Computed values

compound; space group; system; theory; result
C13H6F3I2N; No. 19; -; HSE06+D3; longest I–X distance (X = first-shell neighbor) 2.095 angstrom
IAtCl2; P-1; at 0.5 GPa; HSE06+D3; "longest I–X distance (X = first-shell neighbor) 2.539 angstrom; relative volume change -7.593 %"
C8H20Cu2I2N4S4; No. 2; at 2 GPa; r2SCAN+D3(BJ); "longest I–X distance (X = first-shell neighbor) 2.631 angstrom; relative volume change -10.25 %"
C4H7I2NTe2; Cc; +2.4% uniaxial strain along [001]; DFT-HSE06; "longest I–X distance (X = first-shell neighbor) 3.641 angstrom; strain averaged over the two transverse directions -0.168 %"
CdGeI4; No. 12; at 2 GPa; r2SCAN+rVV10; "longest I–X distance (X = first-shell neighbor) 2.977 angstrom; relative volume change -8.024 %"